As1 Ge1 Pt5 in P4/mmm
functional: DFT-r2SCAN
Pt 5d electron count per atom (filled states): 9.0
centroid of the occupied Pt 5d PDOS (EF = 0): -3.78 eV
Ge 4s electron count per atom (filled states): 1.6
centroid of the occupied Ge 4s PDOS (EF = 0): -9.23 eV
Ge 4p electron count per atom (filled states): 2.6
centroid of the occupied Ge 4p PDOS (EF = 0): -5.52 eV

TiTaMoAl in P4mm
functional: DFT-r2SCAN
total DOS at the Fermi energy calculated with SOC: 0.49 per eV per atom

Cs2NbO4H in Cmc21
functional: DFT-r2SCAN
energy separation between the two highest valence bands: 0.00 eV

La8 Mg1 in I4/mmm
functional: DFT-r2SCAN
interband imaginary permittivity ε″ at 0.5 eV: 141
interband imaginary permittivity ε″ at 0.75 eV: 89
interband imaginary permittivity ε″ at 1 eV: 58
interband imaginary permittivity ε″ at 1.25 eV: 40
interband imaginary permittivity ε″ at 1.5 eV: 33
interband imaginary permittivity ε″ at 2 eV: 21

Cl7 In3 Se1 in P3m1
functional: r2SCAN+rVV10
m* of holes parallel to the (001) plane: 27 m_0
hole effective mass along the c axis: 2.3 m_0

Co1 Fe1 Nb1 Ti1 in F4̄3m
functional: DFT-r2SCAN
bare Drude plasma energy: 3.94 eV
lowest bulk plasmon energy: 16.37 eV
solar energy absorption of an opaque layer: 43 %
fraction of daylight transmitted by a 10-nm-thick film: 17 %
interband ε2 averaged over 800–2500 nm: 30

Mg2IrAu in P4/mmm
functional: DFT-r2SCAN
L*: 85
a* coordinate in CIELAB color space: 3
b*: 11
CIELAB chroma C*: 12

Ba2MgAl3Ge4 in P-4m2
functional: DFT-r2SCAN
real part of the relative permittivity at 633 nm: 9.5
absorptive part ε2 of the complex permittivity for 633 nm light: 16

Cu1 Sc6 Se5 in C2/m
functional: DFT-r2SCAN
L*: 63
a* coordinate in CIELAB color space: 7
b*: 5
CIELAB chroma C*: 8

Cs2EuBr2Cl2 in I4/mmm
functional: r2SCAN+rVV10 shifted to the HSE06 gap
n∞: 1.64
ε_inf: 2.68
refractive index n (λ = 589 nm): 1.67
Δn (long-wavelength limit): 0.000
optical anisotropy Δn (589 nm): 0.009
Vd: 22

Po1 Ra1 in Fm3̄m
functional: r2SCAN+rVV10
electron effective mass: 0.38 m_0

C14H26Cu2N4O10 in P-1
functional: r2SCAN+rVV10
electron effective mass: 10.00 m_0